## CH₄ adsorbed on the Si-terminated (10-11) surface of hexagonal MoSi₂
rev-vdW-DF2 results
C–H bond distance in the adsorbate: 1.10 Å